At the r²SCAN+D3(BJ) level, a two-dimensional crystal of orthorhombic InGaS3 (Cmc21) (2-layer stack) shows a cleavage energy of 0.29 J/m².
According to HSE06, the (11-20) face of hexagonal MgGa (P-6m2) (7.9 Å thin film) has a calculated band gap of 0.00 eV.
According to r2SCAN, the (1 1 0) face of tetragonal GeTe2 (I-42d) (20.5 Å thin film) has an ionization potential of 5.02 eV.
At the MS0 level, the Cl_S defect (next to 2 Cd and 2 Mg) in tetragonal ordered Mg0.25Cd0.75S (P-4m2) (1/16 substitution) (remark: doubtful: it includes the strain energy of another functional's geometry) shows a substitution energy of 0.95 eV.
At the r2SCAN level, monoclinic V3Mo8 (C2/m) shows a lattice constant a of 9.814 Å, a lattice constant b of 3.104 Å, a lattice constant c of 11.17 Å, a density of 9.306 g/cm³, a mean distance to the nearest neighbour of 2.680 Å and a β of the conventional cell of 105.2 °.
According to LDA, a two-dimensional crystal of monoclinic TaSnPt2Se8 (Pm) (1 layer thick) has a work function of 5.04 eV.
According to r2SCAN, the (1 0 1) face of tetragonal Ti3GaN (P4/mbm) (13.5 Å thin film) has a mean distance to the nearest neighbour of 2.141 Å, a distance between the film's outermost nuclei of 12.97 Å and a shortest distance between two atoms of 1.833 Å.
According to r2SCAN, the (10-10) face of trigonal Ti5V7 (P-3m1) (12.9 Å thin film) has a mean distance to the nearest neighbour of 2.487 Å, a distance between the film's outermost nuclei of 11.22 Å and a shortest distance between two atoms of 1.951 Å.
At the mBEEF level, the (0 1 0) face of orthorhombic FrHPo (Amm2) (9.4 Å thin film) (remark: doubtful: it includes the strain energy of another functional's geometry) shows a surface energy of 0.16 J/m².
At the SevenNet-l3i5 (machine-learned potential) level, orthorhombic Cr5MnRh6 (Cmmm) (remark: not the ground state) shows a volume of 13.3 Å³ per atom.
At the r2SCAN level, Zr3WN6 (Cmc21) shows a lattice constant a of 8.592 Å, a lattice constant b of 10.93 Å and a lattice constant c of 5.321 Å.
At the r2SCAN level, monoclinic Ta5V4Mo (Cm) shows an energy of formation of -0.01 eV per atom.
According to MS-B86bl, the (0 0 1) face of tetragonal Ta2Mn (I4/mmm) (9.7 Å thin film) (remark: doubtful: it includes the strain energy of another functional's geometry) has a surface energy of 3.20 J/m².
According to vdW-DF2, the Ge_Si defect (next to 2 Fe and 7 Zr) in orthorhombic Zr3Fe2Si3 (Cmcm) (1/18 substitution) (remark: doubtful: it includes the strain energy of another functional's geometry) has a substitution energy of 0.25 eV.
According to HSEsol, the Cu_Ti defect (12-fold site) in tetragonal Ti5Te4 (I4/m) (1/15 substitution) has a density of states within about 0.4 eV of the Fermi level of 0.490 states/eV per atom.
At the HSE06 level, a slab model of the (10-10) surface of K2AlF6 (film thickness ~10 Å, plane indexed on the ordered lattice, Rb replacing the outermost K atoms) shows a work function of 8.13 eV.